compound; symmetry; case; functional; E_form (EF at midgap) [eV]
Mg5O6Zn; C2/m; Al_Zn, Δμ at the growth limit of lowest defect ΔHf; r²SCAN with HSE06 band edges; 0.07